Q: What does r²SCAN+D4 give for Mo₇S₁₆Si (Cm)?
A: The volumetric mass density is 4.63 g cm⁻³ and the energy above the convex hull of competing phases is 143 meV per atom.

Task: estimate the r²SCAN+rVV10 result for AgCsHfSe₃ (Cmcm).
Answer: volumetric mass density 6.62 g cm⁻³, energy above the convex hull of competing phases 48 meV per atom and cohesive energy Ec 4.35 eV per atom

Q: What does HSEsol give for Ga₁₆Pb₇Se₁₆Te₁₆Zn (P1)?
A: The volumetric mass density is 6.14 g cm⁻³ and the energy above the convex hull of competing phases is 47 meV per atom.

Q: What does r2SCAN give for alpha-NaO₃V (C2/c)?
A: The volumetric mass density is 2.92 g cm⁻³, the energy above the convex hull of competing phases is -45 meV per atom and the cohesive energy Ec is 5.36 eV per atom.
In experiments on it, the density is 2.91 g/cm³ (α, monoclinic, single crystal, directly measured).

Task: estimate the r2SCAN result for Sc5Sn (Cmcm).
Answer: volumetric mass density 4.04 g cm⁻³, energy above the convex hull of competing phases 31 meV per atom, cohesive energy Ec 4.21 eV per atom and DOS(EF) 0.99 per eV per atom

Task: estimate the r²SCAN+rVV10 result for GdSiCl (P-3m1).
Answer: volumetric mass density 5.29 g cm⁻³, energy above the convex hull of competing phases 35 meV per atom, cohesive energy Ec 5.05 eV per atom and DOS(EF) 0.21 per eV per atom

Task: estimate the r²SCAN+rVV10 result for AgLaO₄Ti (P4/nmm).
Answer: volumetric mass density 6.45 g cm⁻³, energy above the convex hull of competing phases 85 meV per atom and cohesive energy Ec 6.23 eV per atom

Q: What does r2SCAN give for full-Heusler AuBiSr₂?
A: The volumetric mass density is 7.63 g cm⁻³, the energy above the convex hull of competing phases is 37 meV per atom and the cohesive energy Ec is 3.30 eV per atom.

Task: estimate the r2SCAN result for La₂O₄Sr (Pnma).
Answer: volumetric mass density 6.12 g cm⁻³, energy above the convex hull of competing phases 43 meV per atom and cohesive energy Ec 6.44 eV per atom

Q: What does r²SCAN+rVV10 give for AlCuS₄Sn (P4₁22)?
A: The volumetric mass density is 4.27 g cm⁻³, the energy above the convex hull of competing phases is -20 meV per atom and the cohesive energy Ec is 4.18 eV per atom.
In experiments on AlCuS4Sn (α, cubic), the density is 4.171 g/cm³ (calculated from X-ray cell).

Task: estimate the r2SCAN result for Sc5ZrN4 (Cm).
Answer: volumetric mass density 4.37 g cm⁻³, energy above the convex hull of competing phases 47 meV per atom, cohesive energy Ec 6.21 eV per atom and DOS(EF) 0.44 per eV per atom

Q: What does r2SCAN give for ZrGe (Fm-3m)?
A: The volumetric mass density is 6.65 g cm⁻³, the cohesive energy Ec is 5.63 eV per atom and the DOS(EF) is 0.198 per eV per atom.

Task: estimate the r2SCAN result for CaMg₂N₂ (P-3m1).
Answer: volumetric mass density 2.96 g cm⁻³, energy above the convex hull of competing phases -48 meV per atom and cohesive energy Ec 4.00 eV per atom

Q: What does r2SCAN give for Ca₂GePd₂ (Fdd2)?
A: The volumetric mass density is 5.67 g cm⁻³, the energy above the convex hull of competing phases is -17 meV per atom, the cohesive energy Ec is 4.07 eV per atom and the DOS(EF) is 0.23 per eV per atom.

Q: What does r²SCAN+rVV10 give for MgRu₃V₂ (P-3m1)?
A: The volumetric mass density is 8.81 g cm⁻³, the energy above the convex hull of competing phases is 29 meV per atom, the cohesive energy Ec is 5.61 eV per atom and the DOS(EF) is 0.20 per eV per atom.

Q: What does r²SCAN+rVV10 give for Sn₄(CO₃)I₆·H₂O (P2₁/m)?
A: The volumetric mass density is 5.16 g cm⁻³, the energy above the convex hull of competing phases is 93 meV per atom and the cohesive energy Ec is 3.58 eV per atom.

Task: estimate the r2SCAN result for BaF₆Ge (R-3m).
Answer: volumetric mass density 4.87 g cm⁻³, energy above the convex hull of competing phases -123 meV per atom and cohesive energy Ec 4.77 eV per atom
As measured, it has a density of 4.56 g/cm³.

Task: estimate the r²SCAN+rVV10 result for Ga₅NpRh (P4/mmm).
Answer: volumetric mass density 9.15 g cm⁻³, energy above the convex hull of competing phases -25 meV per atom, cohesive energy Ec 4.26 eV per atom and DOS(EF) 0.35 per eV per atom

Q: What does r²SCAN+rVV10 give for Pb31VSe32 (Pm-3m)?
A: The volumetric mass density is 8.15 g cm⁻³, the energy above the convex hull of competing phases is 16 meV per atom and the cohesive energy Ec is 3.60 eV per atom.

Q: What does r2SCAN give for ZnO (F-43m)?
A: The volumetric mass density is 5.73 g cm⁻³ and the cohesive energy Ec is 3.78 eV per atom.
Experiment gives ZnO (hexagonal, P63mc) a cohesive energy of 724 kJ/mol (atomization energy at 0 K). Experiment gives ZnO (zincite, P63mc) a density of 5.675 g/cm³ (298 K, theoretical, from X-ray diffraction).

Task: estimate the r2SCAN result for ordered GeTe₀.₅Se₀.₅ (Cm) (without spin polarization).
Answer: volumetric mass density 5.63 g cm⁻³ and cohesive energy Ec 3.23 eV per atom

Q: What does revTPSS give for NbScSi (P4/nmm)?
A: The volumetric mass density is 5.02 g cm⁻³ and the DOS(EF) is 1.12 per eV per atom.

Task: estimate the PBEsol result for Ti9C2N4 (P-3c1).
Answer: volumetric mass density 5.07 g cm⁻³, energy above the convex hull of competing phases 89 meV per atom and DOS(EF) 0.68 per eV per atom

Q: What does r2SCAN give for Se₃Y₂ (Fddd)?
A: The volumetric mass density is 4.73 g cm⁻³, the energy above the convex hull of competing phases is -94 meV per atom and the cohesive energy Ec is 5.36 eV per atom.
Experiment gives Se3Y2 (Fddd) a density of 5.13 g/cm³.